Computed values

HSE06 gives half-Heusler MgCuSb a computed Eg (with SOC) of 0.00 eV.
r2SCAN predicts that Mg14CrSn in Amm2 has a computed Eg (with SOC) of 0.00 eV.
HSE06 gives Rb₄K₃AgF₈ in R-3m a computed Eg (with SOC) of 5.25 eV.
r2SCAN predicts that Ru₂PtAl₃ in P4/mmm has a computed Eg (with SOC) of 0.00 eV.
r2SCAN+rVV10 gives TeSe2 in Cmmm a computed Eg (with SOC) of 0.00 eV.
r2SCAN gives V₁₂AuGe₃ in Pmmm a computed Eg (with SOC) of 0.00 eV.
r2SCAN predicts that PtAu2Zn6 in Fmmm has a computed Eg (with SOC) of 0.00 eV.
HSE06 gives Li₂SrAu₂Sb₂ in R-3m a computed Eg (with SOC) of 0.00 eV.
r2SCAN predicts that Mg₂Pt₄In₃ in Cmce has a computed Eg (with SOC) of 0.00 eV.
r2SCAN+rVV10 gives CsCmSiS₄ in Pnma a computed Eg (with SOC) of 2.81 eV.
r2SCAN predicts that La₃Ir₂Pt₂Si₄ in Immm has a computed Eg (with SOC) of 0.00 eV.
r2SCAN gives CaYCuAu in Amm2 a computed Eg (with SOC) of 0.00 eV.